First-principles data

When bismuth incorporated on the cobalt sublattice (Bi_Co) in Co2C [Pnnm] (1 out of 16) is calculated with r2SCAN meta-GGA, the density of states within about 0.4 eV of the Fermi level is 0.857 states/eV per atom. When a neutral zirconium vacancy (V_Zr) in ZrCrGe [P31m] (27-site supercell) is calculated with DFT (PBEsol), the density of states within about 0.4 eV of the Fermi level is 0.722 states/eV per atom, the spin polarisation near the Fermi level is -0.57 %, the net spin moment of the cell is 15.41 μB and the largest spin moment on one atom is 1.913 μB. We ran HSEsol on A15 Nb3Ir and found that its density of states within about 0.4 eV of the Fermi level is 0.465 states/eV per atom. When a neutral calcium-on-gold antisite (Ca_Au) in CaAuAl [Pnma] (24-site supercell) is calculated with DFT (PBEsol), the density of states within about 0.4 eV of the Fermi level is 0.500 states/eV per atom. We ran r2SCAN+rVV10 on oxygen incorporated on the nitrogen sublattice (O_N) in Ti4InGeN2 [P-6m2] (1 out of 8) and found that its density of states within about 0.4 eV of the Fermi level is 0.548 states/eV per atom. We ran WC on a neutral phosphorus vacancy (V_P) (next to 1 Co, 2 Fe and 1 P) in FeCoP4 [P2/m] (24-site supercell) and found that its density of states within about 0.4 eV of the Fermi level is 0.349 states/eV per atom, its spin polarisation near the Fermi level is -1.75 %, its net spin moment of the cell is 0.774 μB and its largest spin moment on one atom is 0.363 μB. When V6NiP [P3] is calculated with DFT (PBEsol), the density of states within about 0.4 eV of the Fermi level is 1.103 states/eV per atom. We ran optB88-vdW on tellurium incorporated on the tantalum sublattice (Te_Ta) in 2Ha-TaSe2 (1 out of 8) (remark: doubtful: the cells may differ in a second way, such as a distortion that only some of them made, so their differences needn't come from the stated change) and found that its density of states within about 0.4 eV of the Fermi level is 0.564 states/eV per atom.